Calculated properties

compound & system & theory & remark & result \\
\hline
C2H5(ads) → CH3(ads) + CH2(ads) on Ni2Al3(10-11) with Al termination & - & RPBE//rev-vdW-DF2 & not checked against measurements & reaction energy (each species adsorbed separately) -0.45 eV \\
the reaction CH3OH* → CH2OH* + H* on Ru(10-15) precovered with 1.2 dmbd per nm² & 1.69 nm² cell, dmbd: 2,3-dimethylbutadiene & optB88-vdW//rev-vdW-DF2 & not checked against measurements & reaction energy (each species adsorbed separately) -0.47 eV \\
low quartz SiO2(10-10) with 7.6 vicinal silanols per square nanometre & etch step (*O)3SiF + HF(g) + NH3(g) → (*O)2SiF2 + *OH + NH3(g) (HF breaking the Si-O back bond, with NH3 as the proton's relay), supercell cross-section 1.31 nm² & rev-vdW-DF2//r2SCAN+rVV10 & not checked against measurements; the reference surface relaxed to a lower form & reaction energy (from the separated reactants to the separated products) 0.21 eV; reaction energy (from the separated reactants to the separated products, at the best site found) -0.30 eV; reaction energy (from the separated reactants to the adsorbed products, before desorption) -0.16 eV \\
bond scission in SiCl2CH2CHCH2* to give CH2CHCH2* and SiCl2* on NiSi(010) with a mixed Ni–Si termination (axis convention b < a < c) & - & RPBE//rev-vdW-DF2 & not checked against measurements & reaction energy (each species adsorbed separately) 0.07 eV \\
the reaction CH3NC(CH2)N* → CH3NC(CH)N* + H* on Al/Cu-terminated θ-CuAl2(101) & - & optB88-vdW//rev-vdW-DF2 & not checked against measurements & reaction energy (each species adsorbed separately) -0.10 eV \\
amorphous Si3N4 with 4.3 F and 4.3 NH per nm² & etch step F2(g) → F (on a further H) + F (on a further Si), with the surface's N-Si and Si-N and N-H and Si-N parted, which frees HF, with the surface's N-Si, N-Si and N-N formed (the first reaction of F2 near the Si-N back bond (to *NH) of (*N)2(*NH)SiF), at a site with one Si that starts bonded to F at 1.59, N at 1.69, N at 1.80 and N at 1.84 Å, 1.16 nm² cell & RPBE//r2SCAN+rVV10 & not checked against measurements; its edge-sharing tetrahedra may be unusually reactive; one patch of a glass that a learned potential made; one site of one small amorphous model; other bonds change too; the surface is metastable, as it has a lower form & reaction energy (from the separated reactants to the product) -3.48 eV \\
otherwise hydrogen-covered germanium (001)-(2×1) surface & reaction F* + H* → HF(g) (recombinative desorption) at facing atoms of two dimer rows (Ge-F and Ge-H), periodic surface cell, 2.56 nm² & rev-vdW-DF2//r2SCAN+rVV10 & not checked against measurements; a state with two lone dangling bonds may have a lower, spin-polarized form & reaction energy (to the separated products) 1.86 eV; reaction energy (to the adsorbed products, before desorption) 1.40 eV; desorption energy of the gaseous product 0.47 eV \\
As2Se3 (amorphous) & reaction As-Se + HF → As-F + H-Se of one molecule with one As-Se bond, a single typical 2.41 Å bond between the attacked As (bound to 3 Se) and the leaving Se (bound to 2 As, bond angle 94°) & r2SCAN+rVV10 & this method missed its lab check on reaction energies; a learned potential made the glass & reaction energy (from the free gas and the empty glass, negative if favourable) 0.43 eV \\
clean Ir(111) & reaction OMe* → O* + CH3* (ligand's decomposition on a metal; following MeOH → OMe* + H), periodic surface cell, 1.02 nm² & rev-vdW-DF2//r2SCAN+rVV10 & not checked against measurements & reaction energy -0.19 eV; reaction energy (to the product, at the best site found) -0.49 eV \\
Co(PF3)4(ads) → Co(PF3)3(ads) + PF3(ads) on mixed-terminated (Co/Si) CoSi2(110) & - & optB88-vdW//rev-vdW-DF2 & this method puts whole depositions too far uphill & reaction energy (each species adsorbed separately) -2.71 eV \\
Si(100)-2×1 surface with one NH2 and one H per dimer and all NH2 groups aligned on one side of the row & reaction N-H* + SiH2(NEt2)2 → N-SiH2(NEt2)* + HNEt2 (first ligand exchange), slab area 1.18 nm² per cell & HSE06-D3(BJ)//r2SCAN+rVV10 with a ωB97M-V cluster correction & not checked against measurements; the by-product is still bonded & reaction energy (from the separated reactants to the adsorbed products, before desorption) -0.16 eV; desorption energy of the gaseous product 0.31 eV \\
SiHCl3* → SiHCl2* + Cl* step on Si-terminated NiSi2(111) at a PF3 precoverage of 1.7 nm⁻² & cell cross-section 1.15 nm^2 & RPBE//rev-vdW-DF2 & not checked against measurements; an adsorbed state may be short-lived & reaction energy (each species adsorbed separately) -0.97 eV \\